{"formula": "Cu₂Al₂S₃Te", "sg": "#5", "xc": "r2SCAN meta-GGA", "a [Å]": 12.07, "lattice parameter b [Å]": 5.478, "lattice parameter c [Å]": 5.487}
{"formula": "Nb₄CrSi₃", "case": "(101) slab, ~9 Å thick, outermost Nb replaced by Ta", "xc": "HSE06 hybrid DFT", "theoretical energy gap [eV]": 0.00}
{"formula": "LaIr₄B₄", "sg": "#86", "case": "(001) slab, 5.9 Å thick film", "xc": "HSE06 hybrid DFT", "theoretical energy gap [eV]": 0.00}
{"formula": "MgLa2CBi", "sg": "P4/mmm", "xc": "HSEsol", "mean density of states in a window of roughly ±0.4 eV centred on EF [states/eV per atom]": 0.348}